Simulation summary

* rhombohedral Ca2La2Pt3 (R-3m): r2SCAN calculated band gap with spin-orbit coupling 0.00 eV
* orthorhombic Zr5FeBi2 (Pbam): r2SCAN calculated band gap with spin-orbit coupling 0.00 eV
* monoclinic Y4PtSe2S (P2/m): HSE06 calculated band gap with spin-orbit coupling 0.00 eV
* L21 Rh2FeSn: r2SCAN calculated band gap with spin-orbit coupling 0.00 eV
* tetragonal Ag3Au4Ge (I4/mmm): r2SCAN calculated band gap with spin-orbit coupling 0.00 eV
* orthorhombic TiPt3Al2 (Pmmm): r2SCAN calculated band gap with spin-orbit coupling 0.00 eV
* orthorhombic Sc3Bi2Sb (Immm): HSE06 calculated band gap with spin-orbit coupling 0.00 eV
* trigonal HfPoS (P3m1): HSE06 calculated band gap with spin-orbit coupling 0.00 eV
* trigonal Pd2InTe3 (P-3m1): HSE06 calculated band gap with spin-orbit coupling 0.00 eV
* tetragonal Pd5PbSi (P4/mmm): HSE06 calculated band gap with spin-orbit coupling 0.00 eV
* Hf4GaSnN2 (P-6m2): r2SCAN calculated band gap with spin-orbit coupling 0.00 eV
* Th2BeC2 (I4/mmm): r2SCAN calculated band gap with spin-orbit coupling 0.00 eV
* cubic HfAu2Zn (Fm-3m): r2SCAN calculated band gap with spin-orbit coupling 0.00 eV
* Au4Si (Im-3m): HSE06 calculated band gap with spin-orbit coupling 0.00 eV
* Na3Tl5 (I4/mmm): r2SCAN calculated band gap with spin-orbit coupling 0.00 eV
* tetragonal ThGeSe (I4/mmm): HSE06 calculated band gap with spin-orbit coupling 0.00 eV
* tetragonal BiCu2F8 (I422): r2SCAN calculated band gap with spin-orbit coupling 0.00 eV
* tetragonal Ca2AuZn4Si3 (P-4m2): r2SCAN calculated band gap with spin-orbit coupling 0.00 eV
* monoclinic La4GeTe2Se (P2/m): HSE06 calculated band gap with spin-orbit coupling 0.00 eV
* orthorhombic TiPt2Ga2 (Pmmn): r2SCAN calculated band gap with spin-orbit coupling 0.00 eV
* Ta2Cr3B4 (P21/c): r2SCAN calculated band gap with spin-orbit coupling 0.00 eV
* monoclinic Sr3PdBi3 (C2/m): HSE06 calculated band gap with spin-orbit coupling 0.00 eV
* orthorhombic MgPt4 (Imma): r2SCAN calculated band gap with spin-orbit coupling 0.00 eV
* orthorhombic BaTe3 (Pmma): HSE06 calculated band gap with spin-orbit coupling 0.00 eV